DFT results

## tetragonal ordered InSb$_{0.5}$P$_{0.5}$ (I$\bar{4}$2d, no. 122)
r2SCAN+rVV10 and r2SCAN results
electron Frohlich coupling: 0.059
electron polaron binding: 1.9 meV
electron polaron mass: 0.039 m_e
hole Frohlich coupling: 0.153
hole polaron binding: 5.0 meV
mean longitudinal polar phonon: 32 meV

## huntite-type terbium aluminium borate
r²SCAN results
electron Frohlich coupling: 6.03
mean longitudinal polar phonon: 68 meV

## BaBi2F8 (C2/m)
r²SCAN results
electron Frohlich coupling: 5.69
hole Frohlich coupling: 6.49
mean longitudinal polar phonon: 47 meV

## rhombohedral Ba$_{2}$Sr(PO$_{4}$)$_{2}$ (R$\bar{3}$m, no. 166)
r²SCAN results
electron Frohlich coupling: 7.18
hole Frohlich coupling: 12.2
mean longitudinal polar phonon: 30 meV

## orthorhombic ZnSnAsP (I2$_{1}$2$_{1}$2$_{1}$, no. 24)
r²SCAN results
electron Frohlich coupling: 0.064
electron polaron binding: 2.3 meV
electron polaron mass: 0.061 m_e
hole Frohlich coupling: 0.160
hole polaron binding: 5.7 meV
mean longitudinal polar phonon: 36 meV

## Nd3CuGeS7 (P63)
r²SCAN results
electron Frohlich coupling: 1.39
electron polaron binding: 43 meV
electron polaron mass: 0.93 m_e
hole Frohlich coupling: 1.92
hole polaron binding: 59 meV
hole polaron mass: 1.8 m_e

## orthorhombic K$_{2}$GeAs$_{2}$ (Ibam, no. 72)
r2SCAN+rVV10 and r2SCAN results
electron Frohlich coupling: 1.83
electron polaron binding: 38 meV
electron polaron mass: 1.6 m_e
hole Frohlich coupling: 2.00
hole polaron binding: 41 meV
hole polaron mass: 1.7 m_e

## PbFCl-type barium bromide fluoride
r2SCAN+rVV10 and r2SCAN results
electron Frohlich coupling: 3.24
electron polaron binding: 95 meV
electron polaron mass: 1.1 m_e
hole Frohlich coupling: 6.29
mean longitudinal polar phonon: 28 meV

## trigonal Pr$_{2}$O$_{2}$Se (praseodymium oxyselenide) (P$\bar{3}$m1, no. 164)
r²SCAN results
electron Frohlich coupling: 1.61
electron polaron binding: 80 meV
electron polaron mass: 0.84 m_e
hole Frohlich coupling: 2.04
hole polaron binding: 103 meV
hole polaron mass: 1.5 m_e

## tetragonal NdBi$_{2}$O$_{4}$I (P4/mmm, no. 123)
r²SCAN results
electron Frohlich coupling: 1.30
electron polaron binding: 52 meV
electron polaron mass: 0.30 m_e
mean longitudinal polar phonon: 40 meV

## Bi4SnSe7 (P-3m1)
r2SCAN+rVV10 and r2SCAN results
electron Frohlich coupling: 0.518
electron polaron binding: 9.3 meV
electron polaron mass: 0.19 m_e
hole Frohlich coupling: 0.688
hole polaron binding: 13 meV
hole polaron mass: 0.38 m_e

## rhombohedral Ba$_{2}$MgB$_{6}$O$_{12}$ (R$\bar{3}$, no. 148)
r²SCAN results
electron Frohlich coupling: 2.81
electron polaron binding: 157 meV
electron polaron mass: 0.99 m_e
hole Frohlich coupling: 7.73
mean longitudinal polar phonon: 53 meV

## farringtonite magnesium orthophosphate
r²SCAN results
electron Frohlich coupling: 2.18
electron polaron binding: 180 meV
electron polaron mass: 0.78 m_e
hole Frohlich coupling: 10.2
mean longitudinal polar phonon: 80 meV

## orthorhombic HoAgSe$_{2}$ (P2$_{1}$2$_{1}$2$_{1}$, no. 19)
r²SCAN results
electron Frohlich coupling: 1.63
electron polaron binding: 39 meV
electron polaron mass: 1.3 m_e
hole Frohlich coupling: 1.31
hole polaron binding: 31 meV
hole polaron mass: 0.73 m_e

## LaF3 (P-3c1)
r²SCAN results
electron Frohlich coupling: 24.7
hole Frohlich coupling: 7.83
mean longitudinal polar phonon: 49 meV

## Pb2TiO(SeO3)2ClF (P21)
r²SCAN results
electron Frohlich coupling: 8.26
hole Frohlich coupling: 6.60
mean longitudinal polar phonon: 44 meV

## Cu2CdSiSe4 (I-42m)
r²SCAN results
electron Frohlich coupling: 0.230
electron polaron binding: 5.6 meV
electron polaron mass: 0.11 m_e
hole Frohlich coupling: 0.566
hole polaron binding: 14 meV
mean longitudinal polar phonon: 24 meV

## LaNb7O19 (P321)
r²SCAN results
electron Frohlich coupling: 4.47
electron polaron binding: 389 meV
mean longitudinal polar phonon: 81 meV

## monoclinic Ba$_{2}$MgSi$_{2}$O$_{7}$ (dibarium magnesium disilicate) (C2/c, no. 15)
r²SCAN results
electron Frohlich coupling: 2.80
electron polaron binding: 143 meV
electron polaron mass: 0.82 m_e
hole Frohlich coupling: 9.34
mean longitudinal polar phonon: 49 meV

## matteuccite (NaHSO$_{4}$·H$_{2}$O)
r²SCAN results
electron Frohlich coupling: 3.25
electron polaron binding: 192 meV
electron polaron mass: 1.1 m_e
hole Frohlich coupling: 15.2
mean longitudinal polar phonon: 56 meV

## K2Pb(OH)6 (R-3)
r²SCAN results
electron Frohlich coupling: 2.73
electron polaron binding: 126 meV
electron polaron mass: 0.87 m_e
hole Frohlich coupling: 8.25
mean longitudinal polar phonon: 44 meV

## trigonal AgScS$_{2}$ (P$\bar{3}$m1, no. 164)
r²SCAN results
electron Frohlich coupling: 1.25
electron polaron binding: 38 meV
electron polaron mass: 0.71 m_e
hole Frohlich coupling: 1.09
hole polaron binding: 33 meV
hole polaron mass: 0.58 m_e

## triclinic NaLuP$_{2}$S$_{6}$ (P$\bar{1}$, no. 2)
r²SCAN results
electron Frohlich coupling: 2.85
electron polaron binding: 68 meV
electron polaron mass: 2.0 m_e
mean longitudinal polar phonon: 23 meV

## monoclinic SrTiO$_{3}$ (strontium titanium trioxide) (P2$_{1}$/m, no. 11)
r²SCAN results
electron Frohlich coupling: 6.96
hole Frohlich coupling: 4.95
hole polaron binding: 338 meV
mean longitudinal polar phonon: 64 meV

## trigonal ZnS (zinc monosulfide) (P3m1, no. 156)
r²SCAN results
electron Frohlich coupling: 0.527
electron polaron binding: 23 meV
electron polaron mass: 0.21 m_e
mean longitudinal polar phonon: 42 meV

## rhombohedral Mg$_{3}$Ga$_{2}$S$_{6}$ (R3, no. 146)
r²SCAN results
electron Frohlich coupling: 1.08
electron polaron binding: 46 meV
electron polaron mass: 0.46 m_e
hole Frohlich coupling: 2.87
hole polaron binding: 124 meV
mean longitudinal polar phonon: 41 meV

## triclinic RbCON$_{4}$H (P$\bar{1}$, no. 2)
r²SCAN results
electron Frohlich coupling: 10.6
hole Frohlich coupling: 16.6
mean longitudinal polar phonon: 27 meV

## trigonal BiB$_{2}$O$_{4}$(OH) (P3$_{1}$, no. 144)
r²SCAN results
electron Frohlich coupling: 4.09
electron polaron binding: 230 meV
electron polaron mass: 3.7 m_e
hole Frohlich coupling: 6.28
mean longitudinal polar phonon: 53 meV

## tetragonal BaNd$_{2}$PtO$_{5}$ (P4/mbm, no. 127)
r²SCAN results
electron Frohlich coupling: 2.28
electron polaron binding: 106 meV
electron polaron mass: 1.1 m_e
hole Frohlich coupling: 4.57
hole polaron binding: 222 meV
mean longitudinal polar phonon: 45 meV

## tetragonal lanthanum oxide fluoride (P4/nmm, no. 129)
r²SCAN results
electron Frohlich coupling: 7.38
hole Frohlich coupling: 5.63
mean longitudinal polar phonon: 60 meV

## tetragonal CoGaTeO$_{6}$ (P4$_{2}$nm, no. 102)
r2SCAN+U results
electron Frohlich coupling: 1.38
electron polaron binding: 106 meV
electron polaron mass: 1.2 m_e
mean longitudinal polar phonon: 74 meV

## monoclinic In$_{2}$Se$_{2}$S (C2/m, no. 12)
r2SCAN+rVV10 and r2SCAN results
electron Frohlich coupling: 0.547
electron polaron binding: 15 meV
electron polaron mass: 0.17 m_e
hole Frohlich coupling: 1.41
hole polaron binding: 40 meV
hole polaron mass: 1.1 m_e